1. La2CdSi (space group Pmmm): DFT (r2SCAN) mean atomic volume 27.7 Å^3/atom
2. tetragonal AgMg2GaO4 (space group I-42m, #121): PET-OMAD-S (machine-learned potential) mean atomic volume 12.6 Å^3/atom